Simulation summary

crystal	space group	system	method	remark	result
Pd8AgGa2	C2/m	(110) surface, 7.6 Å film	PBEsol	-	density of states within about 0.2 eV of the Fermi level 0.537 states/eV per atom
Rh4ZrSc5(110) surface	P4/mmm	6.8 Å thick film	PBEsol	-	work function 3.92 eV
Hf3ZrO8	C2/m	V substituting for Hf (site 1 of 2), 1 in 12	HSE06	-	lattice constant a 9.633 Å; lattice constant b 6.431 Å; lattice constant c 4.818 Å; mean distance from the doped site to its 6 nearest neighbours 1.966 Å; change in volume per atom -1.495 %
Ca2PtAuN	P4/mmm	S substituting for N, 1 in 8	optB86b-vdW	doubtful: it includes the strain energy of another functional's geometry	substitution energy 0.05 eV
InCu5Au6	P2/m	-	r2SCAN	-	volume 15.3 Å³ per atom
beta-Ni4Mo(100) surface	-	8.5 Å thick film	PBEsol	-	work function 4.90 eV
MgCoNi2N	P4/mmm	neutral Co vacancy, 30-atom cell	r2SCAN	-	mean outward shift of the defect site's first shell of neighbours -0.003 Å; largest shift of a host atom 0.164 Å
ordered Cd0.25Hg0.75Se	I-42m	indium-on-cadmium substitution, 1-in-4 replacement	N12	-	substitution energy 0.22 eV